With HISS, we obtain for interstitial C near the interface of SiO2 on the polar faces of 4H-SiC (3.3 Å into the amorphous SiO2 from interface 1, the Si face, (0001), of 4H-SiC against SiO2, bonded to 1 O + 1 Si at charge +2, bonded to 1 O + 2 Si at charge -2) (remark: one site in one model; includes a wider rearrangement of the stack; the same calculation in HSE06 missed its lab check) a trap energy ET − EV for the +2/+1 transition, with EV of 4H-SiC of 0.45 eV, a trap energy ET − EV for the +1/0 transition, with EV of 4H-SiC of 0.94 eV and a trap energy ET − EV for the 0/-1 transition, with EV of 4H-SiC of 3.05 eV.